Q: What does r2SCAN give for oxygen interstitial (O_i) in a-In-Ga-Zn-O with In:Ga:Zn = 5:1:6 (where, in charge state 0, a peroxide bond joins an O lying 2.04 Å from Zn and 2.22 Å from In to an O lying 2.36, 2.44 and 2.47 Å from three In atoms, E$_F$ at the conduction band bottom, referenced to half the energy of O$_2$) (remark: a learned potential made the glass; not checked against measurements, and a related check on crystals missed; a single hole may be bound too weakly; one site in one model; includes a lasting rearrangement of the glass)?
A: The formation energy (charge -1) is 0.28 eV.